First-principles data

[GGA-PBEsol] tetragonal Li2AlGaSe4 (I-4, no. 82): formation energy per atom = -1.0 eV per atom